Calculated properties

## Ru-Rh compound RuRh3 (Pmmm)
HISS results
density of states within about 0.2 eV of the Fermi energy: 0.788 states/eV per atom
⟨vF⟩: 5.931 10⁵ m/s

## GaAl2BP4 (R3m), -1.2% biaxial strain in the (0001) plane
r2SCAN results
remark: without LO-TO splitting
highest-frequency Γ mode without LO–TO splitting: 725 cm⁻¹

## TlHfS2Cl (P2_1/m), +3% uniaxial strain along [010]
PET-OMAD-S (machine-learned potential) results
V/N: 26 Å³ per atom

## magnesium zirconium nitride (MgZr3N) (Pmmm), -1.2% biaxial strain in the (100) plane
PET-OMAD-S (machine-learned potential) results
V/N: 18 Å³ per atom

## indium tin sulfide (In2SnS5) (P1)
HSE06 results
E_form: -0.5 eV atom⁻¹

## Mg3Ga3Si2TaO14 (P321)
PBEsol results
conduction-band effective mass: 0.46 mₑ

## HfZrTiTeSe5 (P1)
optB88-vdW results
remark: doubtful: it includes the strain energy of another functional's geometry
E_form: -1.2 eV atom⁻¹

## Fe-Ga-Al compound Fe3Ga2Al (P4/mmm)
PET-OMat-S (machine-learned potential) results
Hill-averaged shear modulus GH: 63.66 GPa
Hill-averaged Young's modulus: 168.9 GPa
single-crystal elastic constant C11: 201.1 GPa
single-crystal elastic constant C12: 142.0 GPa
single-crystal elastic constant C13: 143.4 GPa
single-crystal elastic constant C33: 201.2 GPa